First-principles data

bare Cu(111) versus amorphous Si3N4 with 4.3 F and 4.3 NH per nm², initial uptake of HfCl4 with no inhibitor, precursor at 10 Pa
functional: transition-state theory on rev-vdW-DF2//r²SCAN+rVV10 (no better than guessing on published processes)
remark: this method missed its lab check on sticking probabilities; first steps on ideal surfaces, not a film's selectivity; one patch of a glass that a learned potential made; the limits are for a further step that takes 1 s or no time; the slab has a lower form; this approach missed its lab check on selectivity
lower limit of log10 of the uptake rate on Cu(111) over that on fluorinated Si3N4 (150 °C): -1.5
lower limit of log10 of the uptake rate on Cu(111) over that on fluorinated Si3N4 (250 °C): -3.6
lower limit of log10 of the uptake rate on Cu(111) over that on fluorinated Si3N4 (350 °C): -5.0
upper limit of log10 of the uptake rate on Cu(111) over that on fluorinated Si3N4 (150 °C): 7.3
upper limit of log10 of the uptake rate on Cu(111) over that on fluorinated Si3N4 (250 °C): 6.6
upper limit of log10 of the uptake rate on Cu(111) over that on fluorinated Si3N4 (350 °C): 6.0